First-principles data

crystal; symmetry; theory; mean distance from the Mn site to its first shell of neighbours [Å]
Sr2Mn2CP2; C2/m; DFT-r2SCAN; 1.801